Computed values

monoclinic Pd2Au6Al [C2/m, monoclinic], (1 1 0)-oriented surface, film thickness 8.7 Å | PET-OMat-S (machine-learned potential) | surface energy: 1.04 J/m²
hexagonal Ti4GaC2S [P-6m2, hexagonal], (11-20)-oriented surface, film thickness 7.8 Å | PBEsol | density of states within about 0.2 eV of the Fermi level: 0.612 states/eV per atom
monoclinic CoNiInSb [P21, monoclinic] | r2SCAN-L | density of states within about 0.2 eV of the Fermi level: 0.591 states/eV per atom
orthorhombic LaGa2Al4 [Cmmm, orthorhombic], (1 0 0)-oriented surface, film thickness 6.3 Å | HSE06 (remark: doubtful) | density of states within about 0.2 eV of the Fermi level: 0.423 states/eV per atom
Ca3Cu2O5 [Immm], (010) surface, 7.6 Å film | PBEsol | surface energy: 1.18 J/m²
Ta4FeCu [P4/mcc], Cr substituting for Fe, 1 in 4 | PBEsol+DMFT | largest lasting moment of a d shell in the paramagnet: 0.518 μB | largest instantaneous moment of a d shell: 1.989 μB
orthorhombic Ag2HgSnSe4 [Pmn21, orthorhombic], Bi dopant on an Ag site, on 1 of 8 sublattice sites | mBEEF (remark: doubtful: it includes the strain energy of another functional's geometry) | substitution energy: 1.08 eV
orthorhombic ScNiGa2 [Cmcm, orthorhombic], (0 1 0)-oriented surface, film thickness 14.2 Å | r2SCAN | mean distance to the nearest neighbour: 2.503 Å | distance between the film's outermost nuclei: 12.46 Å | shortest distance between two atoms: 2.423 Å
orthorhombic Mg5YPt [Cmcm, orthorhombic], Ni dopant on a Pt site, on 1 of 6 sublattice sites | HSE06 | substitution energy: 2.15 eV
GeBi4Te7 [P-3m1], Rh substituting for Bi (site 2 of 2), 1 in 16 | MACE-MPA-0 (machine-learned potential) (remark: doubtful: it includes the strain energy of another functional's geometry) | substitution energy: 0.31 eV
hexagonal HfAgZn [P-6m2, hexagonal], (11-20)-oriented surface, film thickness 11.3 Å | PBEsol | work function: 4.59 eV
B2 PdCu [Pm-3m, cubic], Nb dopant on a Pd site, on 1 of 16 sublattice sites | MACE-MPA-0 (machine-learned potential) | substitution energy: 0.11 eV
KGdPdO3 [C2/m], neutral O vacancy (next to 1 Pd), 36-atom cell | PBEsol | net spin moment of the cell: 42 μB | largest spin moment on one atom: 6.857 μB
orthorhombic Y2Co5Ni5 [Pmmm, orthorhombic] | HSE03 (remark: doubtful: the cells may be in different spin or electronic states, so their differences needn't come from the stated change) | density of states within about 0.4 eV of the Fermi level: 0.358 states/eV per atom | spin polarisation near the Fermi level: -25.99 % | largest spin moment on one atom: 2.048 μB
monoclinic Ag2Sn [C2/m, monoclinic], Si dopant on a Sn site, on 1 of 12 sublattice sites | r2SCAN+D3(BJ)-ATM | substitution energy: 0.83 eV
ilmenite CdSnO3 [R-3, rhombohedral] | DD-RSH-CAM | computed widest gap near the Fermi level: 4.022 eV | computed gap between filled and empty levels: 4.022 eV; vs expt.: band gap 3.07 eV (ilmenite)
thortveitite-type Y2Si2O7, Cr dopant on a Si site, with 25% chromium | r2SCAN | net spin moment of the cell: 2 μB | largest spin moment on one atom: 1.585 μB
rhombohedral Al7As6Sb [R3m, rhombohedral], neutral H interstitial, supercell of 42 atoms | r2SCAN | largest shift of a host atom: 0.393 Å
rhombohedral Ta7Rh6 [R-3m, rhombohedral], (10-11)-oriented surface, film thickness 8.8 Å | r2SCAN | surface energy: 2.82 J/m²
triclinic Ge3SSeTe [P1, triclinic], neutral Ge vacancy (next to 2 S, 3 Se and 1 Te), supercell of 36 atoms | r2SCAN | mean outward shift of the defect site's first shell of neighbours: 0.049 Å | largest shift of a host atom: 0.544 Å
hexagonal IrNi5 [P-62m, hexagonal] | PBEsol | density of states within about 0.4 eV of the Fermi level: 1.540 states/eV per atom | spin polarisation near the Fermi level: -41.26 % | largest spin moment on one atom: 0.727 μB
trigonal Ca2PbBr6 [P-31m, trigonal], (10-10)-oriented surface, film thickness 18.9 Å | LDA | electron affinity: 3.20 eV
tetragonal Zr4Cu3 [I4/mmm, tetragonal], (1 0 1)-oriented surface, film thickness 12.7 Å | vdW-DF3-opt1 | work function: 3.52 eV
rhombohedral AgAl7 [R-3m, rhombohedral], In dopant on an Al site (site 1 of 4), on 1 of 28 sublattice sites | r2SCAN | lattice constant a: 2.876 Å | lattice constant c: 54.95 Å | mean distance from the doped site to its 12 nearest neighbours: 2.901 Å | change in volume per atom: 1.859 %
tetragonal MgMnPd14 [P4/mmm, tetragonal], neutral Pd vacancy (site 2 of 5), 32-site supercell, all Δμ = 0 relative to the elemental phases | r2SCAN+rVV10 (remark: doubtful: it includes the strain energy of another functional's geometry) | formation energy: 1.44 eV
hexagonal Zr3NiCu2Al3 [P-62m, hexagonal], (10-10)-oriented surface, film thickness 11.2 Å | LDA | density of states within about 0.2 eV of the Fermi level: 0.731 states/eV per atom
ScHfTaO6 [P42nm], (100) surface, 4.8 Å film | r2SCAN+D3(BJ)-ATM | surface energy: 1.43 J/m²
YCo2AlC [Cmcm], Cu substituting for Co, 1 in 12 | r2SCAN | density of states within about 0.4 eV of the Fermi level: 0.515 states/eV per atom
monoclinic PtV2Se6 [C2/m, monoclinic], neutral vanadium interstitial, supercell of 27 atoms | r2SCAN+D3(BJ) | largest shift of a host atom: 0.143 Å
hexagonal ZnMoN2 [P63mc, hexagonal], (11-20)-oriented surface, film thickness 4.3 Å | r2SCAN | surface energy: 1.96 J/m²
tetragonal Hf5Ru4Co [P4/mmm, tetragonal], (1 0 1)-oriented surface, film thickness 9.4 Å | r2SCAN | work function: 3.59 eV
tetragonal Rb2AsOF5 [I4mm, tetragonal] | PBEsol | shear modulus (Hill average): 7.94 GPa | Young's modulus (Hill average): 20.87 GPa | elastic constant C11: 30.48 GPa | elastic constant C12: 13.05 GPa | elastic constant C13: 13.59 GPa | elastic constant C33: 27.79 GPa